Calculated properties

Within rVV10, Ba₂CdZnO₂S₂ in P3m1, No. 156 is found to have a formation energy of -1.88 eV per atom.

CIN in Pmmn, No. 59 was studied in r²SCAN+D3(BJ), where its formation energy equals 0.42 eV per atom. In the lab, CIN (R3m) shows a formation enthalpy of 38.3 kcal/mol (298 K).

Within hybrid DFT (HSE06), antiperovskite La₃InO in Pm3̄m, No. 221 (remark: doubtful: it includes the strain energy of another functional's geometry) is found to have a formation energy of -1.55 eV per atom.

Within PET-OMat-S (machine-learned potential), Zr₄MoC₄ in I4/m, No. 87 is found to have a formation energy of -0.73 eV per atom.

Within PET-OMat-S (machine-learned potential), MnCo₂Al₄ in R3̄m, No. 166 is found to have a formation energy of -0.45 eV per atom.

Hf₃Ta₃In₂ in I4mm, No. 107 was studied in hybrid DFT (HSE06), where its formation energy equals -0.12 eV per atom.

Within PET-OMat-S (machine-learned potential), Nb₂W₃TiC₆ in P4mm, No. 99 is found to have a formation energy of -0.22 eV per atom.

CaAu4Bi4 in I4/m was studied in hybrid DFT (HSE06), where its formation energy equals -0.23 eV per atom.

La₄Tl₃ in R3̄, No. 148 was studied in SOGGA (remark: doubtful: it includes the strain energy of another functional's geometry), where its formation energy equals -0.40 eV per atom.

Within DFT-PBEsol, Mg₂Pb₂SnSe₅ in I4/mmm, No. 139 is found to have a formation energy of -0.74 eV per atom.

KBiCl₆ in R3̄m, No. 166 was studied in PET-OMat-S (machine-learned potential), where its formation energy equals -1.07 eV per atom.

Within DFT-PBEsol, Pt3Pb3Se5Te in P3m1 is found to have a formation energy of -0.25 eV per atom.